## MoW₃S₂Se₆ (P3m1, no. 156)
rev-vdW-DF2 results
E_f: -0.67 eV/atom

## FeMgO₂ (R-3m, no. 166)
PBE results
E_f: -1.80 eV/atom

## WSn₂SiO₈ (R3m, no. 160)
r2SCAN+rVV10 results
remark: doubtful: it includes the strain energy of another functional's geometry
E_f: -1.91 eV/atom

## Ru₃Sr₂BaO₉ (Cmmm, no. 65)
MACE-MPA-0 (machine-learned potential) results
E_f: -1.88 eV/atom

## BiScAl2O6 (P21/c)
SevenNet-0+D3(BJ) (machine-learned potential) results
E_f: -2.62 eV/atom

## Hf₃CN₂ (I4/mmm, no. 139)
MACE-MPA-0 (machine-learned potential) results
E_f: -1.62 eV/atom

## B₂NP (P-3m1, no. 164)
r2SCAN+rVV10 results
E_f: 1.23 eV/atom

## Rb2PbCuBr6 (Fm-3m)
LDA results
remark: doubtful: it includes the strain energy of another functional's geometry
E_f: -1.30 eV/atom

## NbTa₂Li₃O₉ (P-3m1, no. 164)
SevenNet-l3i5 (machine-learned potential) results
E_f: -2.50 eV/atom

## W₂CdMgO₆ (R3, no. 146)
PBE results
E_f: -1.71 eV/atom

## AgInO (Cmme, no. 67)
r2SCAN results
remark: doubtful: it includes the strain energy of another functional's geometry
E_f: -0.37 eV/atom

## Ta₄SSe₇ (P3m1, no. 156)
r2SCAN results
remark: doubtful: it includes the strain energy of another functional's geometry
E_f: -0.95 eV/atom

## Ga₂TiScO₆ (R3, no. 146)
PBE results
remark: doubtful: it includes the strain energy of another functional's geometry
E_f: -2.43 eV/atom

## Hf₂SrBaO₆ (R3m, no. 160)
r2SCAN results
remark: doubtful
E_f: -3.63 eV/atom

## ReNiCa₃Se₇ (I4mm, no. 107)
PBE results
remark: doubtful: it includes the strain energy of another functional's geometry
E_f: -0.78 eV/atom

## InLiTe₂ (P3m1, no. 156)
r2SCAN results
E_f: -0.71 eV/atom

## PbZrO3 (Pnma)
r2SCAN results
remark: doubtful: it includes the strain energy of another functional's geometry
E_f: -2.78 eV/atom

## SnTi₂PbSe₆ (P4/mmm, no. 123)
SevenNet-l3i5 (machine-learned potential) results
E_f: -0.60 eV/atom

## Al₂InSb₂As (Imm2, no. 44)
PBE results
remark: doubtful: it includes the strain energy of another functional's geometry
E_f: -0.23 eV/atom

## Fe₈Zn₃SnO₁₆ (P-4m2, no. 115)
PBE+U results
E_f: -1.71 eV/atom

## PdMnOSe (Cm, no. 8)
LDA results
E_f: -0.67 eV/atom

## ScB₇N₈ (Imm2, no. 44)
vdW-DF results
remark: doubtful: it includes the strain energy of another functional's geometry
E_f: -0.89 eV/atom

## WGeTi (C2/m, no. 12)
PBE results
remark: doubtful: it includes the strain energy of another functional's geometry
E_f: -0.16 eV/atom

## TiSSe (Cm, no. 8)
PET-OMat-S (machine-learned potential) results
E_f: -1.18 eV/atom

## Ti2Ni2GeSi (Pmn21)
SevenNet-0 (machine-learned potential) results
E_f: -0.80 eV/atom

## TiO₂ (P6₂22, no. 180)
SevenNet-0 (machine-learned potential) results
E_f: -3.05 eV/atom
measured: TiO2 (rutile, P42/mnm): formation enthalpy -945 kJ/mol (298 K)

## Ga₄Se₃S (P3m1, no. 156)
LDA results
remark: doubtful: it includes the strain energy of another functional's geometry
E_f: -0.61 eV/atom

## CuMg₅O₆ (Cmmm, no. 65)
PBEsol results
E_f: -2.44 eV/atom

## Sn₄GeSi₇ (Cm, no. 8)
r2SCAN+rVV10 results
remark: doubtful: it includes the strain energy of another functional's geometry
E_f: 0.18 eV/atom

## InGaAlSb3 (P3m1)
PBE results
E_f: -0.14 eV/atom

## Al₂Eu₅Sb₆ (Pbam, no. 55)
PBE+U results
E_f: -0.81 eV/atom

## AuCu3-type Pd₃Mg
AM05 results
E_f: -0.44 eV/atom